r2SCAN+rVV10 run on clean RuAl(110), N atom (in C11H22HfN3; bonded to 2 C and Hf; one of 2 alike) of reacted HfCp(NMe2)3 (split into C11H22HfN3 (on Al and Ru) and H (on Ru)), coverage 1.00 per nm² (remark: other products may be lower) finished: length of the shortest nitrogen–carbon bond = 1.44 Å, maximum bond distance r_max(N–C) = 1.46 Å, bond length d(N-Hf) = 2.04 Å, vertical position with respect to the top non-H surface atom prior to adsorption = 3.8 Å
r2SCAN+rVV10 run on clean NiAl(110), N atom (bonded to 2 C and Si, and to Al of the surface; one of 2 alike) of intact adsorbed SiMe2(NMe2)2, coverage 1.08 per nm² finished: length of the shortest nitrogen–carbon bond = 1.48 Å, maximum bond distance r_max(N–C) = 1.49 Å, bond length d(N-Si) = 1.80 Å, interatomic distance of the N-Al bond (adsorbate to substrate) = 2.31 Å, vertical position with respect to the top non-H surface atom prior to adsorption = 2.6 Å
r2SCAN+rVV10 run on adsorbate-free Pd(111), N atom (in C2H6N; bonded to 2 C, and to 2 Pd of the surface) of the adsorbed product of the step SiMe3(NMe2) → SiMe3* + NMe2*, coverage 0.95 per nm² (remark: the product may have lower forms) finished: length of the shortest nitrogen–carbon bond = 1.46 Å, maximum bond distance r_max(N–C) = 1.47 Å, interatomic distance of the N-Pd bond (adsorbate to substrate) = 2.09 Å, vertical position with respect to the top non-H surface atom prior to adsorption = 1.7 Å
r2SCAN+rVV10 run on silicon (100) surface in the 2×1 reconstruction with one hydrogen atom bonded to each dimer atom, N atom (in C6H18N3Sn; bonded to 2 C and Sn; one of 3 alike) of the adsorbed product of the step Si-H* + Sn(NMe2)4 → Si-Sn(NMe2)3* + HNMe2, coverage 0.85 per nm² (remark: the product may have lower forms) finished: length of the shortest nitrogen–carbon bond = 1.44 Å, maximum bond distance r_max(N–C) = 1.45 Å, bond length d(N-Sn) = 2.05 Å, vertical position with respect to the top non-H surface atom prior to adsorption = 3.1 Å